With PBEsol, we obtain for Sr2AuCuAs2 (space group P-6m2) a lowest optical phonon frequency at Γ (imaginary shown as negative) of 51.69 1/cm.

Calculations on Ga2Al2TeSe5 (space group P1) with r2SCAN yield an enthalpy of formation of -0.8 eV per atom.

With PBEsol, we obtain for ordered Hg0.2Zn0.8Se0.4Te0.6 (space group R3m) (uniaxial strain ε = -1.2% along [11-20]) a strain energy of 0.607 meV per atom and a stress along the uniaxial loading direction (positive for tension) of -0.657 GPa.

With PET-MAD-S 1.6 (machine-learned potential), we obtain for BaZn2SnGe (space group Imm2) a lowest optical phonon frequency at Γ (imaginary shown as negative) of 44.03 1/cm.

Calculations on LiTiPdAl (space group F-43m) with HSE06 (remark: doubtful: it includes the strain energy of another functional's geometry) yield an enthalpy of formation of -0.7 eV per atom.

With r2SCAN-L, we obtain for Sn3S2BrCl (space group Cm) a reciprocal of the direction-averaged inverse hole effective mass of 0.266 m_e.

Calculations on ordered Sn0.5Ge0.25Si0.25 (space group Pmm2) (under biaxial strain of +1.5% in the (001) plane) with r2SCAN+D3(BJ) yield a density of states N(E) averaged over approximately E_F ± 0.2 eV of 0.037 states/eV per atom, a strain energy of 3.812 meV per atom and a ⟨σ_∥⟩ (tension positive) of 1.434 GPa.

Calculations on MgZn3STe3 (space group R3m) (on the lattice of CdZn3STe3) with HSE06 yield a calculated lowest direct bandgap of 2.057 eV.

Calculations on TaZr2W2Mo (space group Amm2) with r2SCAN yield an enthalpy of formation of 0.1 eV per atom.

With r2SCAN, we obtain for SrAuPdSi2 (space group I-4m2) an electrical resistivity at 300 K of 21 μΩ·cm.

With PBEsol, we obtain for FeCoSn2Si2 (space group C2) a crystallographic density D_x of 7.611 g/cm3, a mean nearest-neighbour distance of 2.485 angstrom, a unit-cell parameter a of 7.812 angstrom, a lattice constant b of 5.854 angstrom, a unit-cell edge length c of 5.140 angstrom and a lattice parameter β (conventional cell) of 130.7 degrees.

With r2SCAN+D3(BJ), we obtain for ZnGa2GeO6 (space group P-3m1) (remark: doubtful: the gap is so narrow that the bands may be crossed or inverted) a calculated lowest direct bandgap of 0.139 eV.

With TASK, we obtain for Ca2CoO3 (space group P-3m1) (in the Ca2MnO3 lattice) a magnetic moment per atom of 0.5 μB/atom.

With r2SCAN, we obtain for KYLuF7 (space group Amm2) an electron effective mass m* of 0.59 m_e.

Calculations on WFeCoSi (space group F-43m) (in the NbFeCoSi lattice) with PBEsol+SOC yield a density of states N(E) averaged over approximately E_F ± 0.2 eV of 0.951 states/eV per atom, a largest local spin magnetic moment μ_spin of 1.292 μB and a maximum magnitude of the site-projected orbital moment of 0.066 μB.

Calculations on zinc-blende beryllium telluride with AFQMC yield an E_coh per atom of 3.492 eV per atom. As measured, it has a cohesive energy of 661 kJ/mol (heats of formation).